According to DFT-r2SCAN, a V3Ru4Si(02-21) slab (space group R-3m) has a γ_surf of 2.70 J/m2. According to DFT-HSE06, Cs2KAsF6 (space group Fm-3m) has a calculated band-gap energy of 6.01 eV. At the DFT-r2SCAN level, a pyrite-type PdN2(110) slab shows a γ_surf of 0.34 J/m2. At the PBEsol+Gutzwiller level, Co3Ru (space group P-6m2) (bands: pbesol) shows a ratio of the Gutzwiller effective mass to the band mass of 1.29, a Sommerfeld coefficient γ per formula unit in the Gutzwiller approximation of 30.1 mJ/(mol K²) and an RMS local magnetic moment along one axis on the most magnetic site (Gutzwiller approximation) of 1.51 μ_B. According to r²SCAN+U, CuNbO3F (space group P-1) has an incompressibility of 94 GPa. According to DFT-r2SCAN, Cu4SnP10 (space group R3m) has a D_calc of 4.18 g/cm3, an energy relative to competing phases of -24 meV atom⁻¹ and a crystal binding energy relative to isolated atoms of 3.69 eV per atom. According to r²SCAN+rVV10, a CuTaF6(102) slab (space group P42/mcm) has a γ_surf of 0.24 J/m2. According to DFT-PBEsol, SmVSb3 (space group Pbcm) has a D_calc of 7.99 g/cm3, an energy relative to competing phases of -2 meV atom⁻¹ and a N(EF) of 0.52 per eV per atom. At the DFT-r2SCAN level, CaSiO3 (space group P21/c) shows a heat of formation of -3.25 eV per atom. In experiments on CaSiO3 (triclinic, P-1), the formation enthalpy is -1635 kJ/mol. At the DFT-PBEsol level, a Nb4FeP(001) slab (space group P4/mcc) (non-spin-polarized) shows a γ_surf of 2.55 J/m2. At the r²SCAN+rVV10 level, BaP3 (space group C2/m) shows a shear modulus G of 28 GPa and a Young's modulus (Y) of 72 GPa. According to PBEsol+DMFT at 600 K, KCuPO4·H2O (space group P21/c) has a magnetic-ion share of the DOS at whichever edge of that gap has the smaller share of 41 %. According to r²SCAN+rVV10, YSc2N3 (space group P-3m1) has an incompressibility of 198 GPa. At the DFT-HSE06 level, AlNb3O9 (space group P-6c2) shows a calculated band-gap energy of 5.36 eV. At the DFT-r2SCAN level, ZnBeGe2N4 (space group I-4) shows an optical dielectric constant calculated with r2SCAN of 5.29. According to DFT-HSE06, BaBiF5 (space group C2/c) has a calculated min. direct gap of 5.90 eV. According to DFT-r2SCAN, the (201) surface of BaTi(PO4)2 (space group C2/m) has a γ_surf of 0.76 J/m2. According to DFT-r2SCAN, the (010) surface of Y3Ir (space group Pnma) has a workfunction of 2.88 eV. According to DD-r²SCANH with spin-orbit coupling, CuAlTeSe (space group I212121) has a calculated band-gap energy of 1.86 eV. According to DFT-r2SCAN, a Sr2H3I(10-12) slab (space group P-3m1) has a γ_surf of 0.41 J/m2. At the r²SCAN+U level, Mg4VO5 (space group I4/m) shows a D_calc of 3.99 g/cm3 and an energy relative to competing phases of 12 meV atom⁻¹. At the DFT-r2SCAN level, Mg2AlCr3S8 (space group R-3m) shows a heat of formation of -1.30 eV per atom. According to derived from the RPA on the volume (on r²SCAN's orbitals), B2 ScPt has a theoretical density from the RPA equilibrium volume of 11.29 g/cm3. At the DFT-r2SCAN level, a ThRuSi2(102) slab (space group P21/m) shows a γ_surf of 1.66 J/m2. At the DFT-r2SCAN level, ThFe4Co (space group P-6m2) shows a highest magnetic moment on any atom of 2.73 μ_B, a magnetization of 1.39 T, a spin polarization ratio at the Fermi energy (absolute value) of 55.6 % and an energetic preference for ferromagnetism over the lowest-lying alternative ordering of 90 meV per magnetic atom. At the DFT-r2SCAN level, RaGe (space group Cmcm) shows a heat of formation of -0.55 eV per atom. At the DFT-r2SCAN level, a ReNi(102) slab (space group P4/mmm) (non-spin-polarized) shows a workfunction of 4.96 eV. According to DFT-r2SCAN, Ti6Al2N (space group I4/mmm) (remark: the magnetic order is undecided) has a highest magnetic moment on any atom of 0.10 μ_B, a magnetization of 0.06 T, a spin polarization ratio at the Fermi energy (absolute value) of 48 % and an energetic preference for ferromagnetism over the lowest-lying alternative ordering of 0.0 meV per magnetic atom. According to DFT-r2SCAN, an Au(110) slab (space group Fm-3m) has a γ_surf of 1.00 J/m2. When Au (fcc, Fm-3m) is measured, the mean surface energy is 1.4 J/m² (solid surface tension). At the r²SCAN+rVV10 level, Zn2Sn2As3P (space group C2) shows a magnetic moment per atom of 0.00 μB/atom. According to DFT-r2SCAN, zinc-blende BeSe has a D_calc of 4.25 g/cm3 and a crystal binding energy relative to isolated atoms of 4.10 eV per atom. Experiment gives BeSe (F-43m) a density of 4.315 g/cm³ (sphalerite) and a cohesive energy of 725 kJ/mol (heats of formation). According to DFT-r2SCAN, a Hf6Zn7(01-12) slab (space group R-3m) has a γ_surf of 1.90 J/m2.